According to r²SCAN+rVV10, TaF5 adsorbed on Si(100)-(2×1), with one Cl on each dimer atom (coverage 0.85 per nm², intact) (remark: at best metastable, as a reacted form is lower in r2SCAN+rVV10) has a minimum Ta-Cl distance between adsorbate Ta and surface Cl of 2.79 Å and a maximum change in Ta–F bond length upon adsorption of -0.044 Å.